DFT results

formula  space group  theory  result
Ca4 Fe1 O24 Si8 Zn3  P1  r²SCAN+U  valence-band separation E$_{v1}$ − E$_{v2}$ within the VBM spin channel 2.09 eV; energy spacing ΔE between the α- and β-spin valence-band tops 1.34 eV
Ca2TbUO6  R3  r²SCAN+U  valence-band separation E$_{v1}$ − E$_{v2}$ within the VBM spin channel 1.36 eV; energy spacing ΔE between the α- and β-spin valence-band tops 1.27 eV
Mn1 Na1 O4 V1  Cmcm  r²SCAN+U  valence-band separation E$_{v1}$ − E$_{v2}$ within the VBM spin channel 0.00 eV
Ba1 Cu2 Eu1 F2 S2  P4mm  r²SCAN  valence-band separation E$_{v1}$ − E$_{v2}$ within the VBM spin channel 0.00 eV; energy spacing ΔE between the α- and β-spin valence-band tops 1.54 eV
Br2 Cl2 Li2 V1  Cmmm  r²SCAN+U  valence-band separation E$_{v1}$ − E$_{v2}$ within the VBM spin channel 0.00 eV
Cd1 F6 Na2 Ni1  P2$_1$/c  r²SCAN+U  valence-band separation E$_{v1}$ − E$_{v2}$ within the VBM spin channel 0.06 eV
Fe1 Mo3 S4  P$\bar{1}$  r²SCAN  valence-band separation E$_{v1}$ − E$_{v2}$ within the VBM spin channel 0.00 eV
La5Tc2O12  C2/m  r²SCAN  valence-band separation E$_{v1}$ − E$_{v2}$ within the VBM spin channel 0.01 eV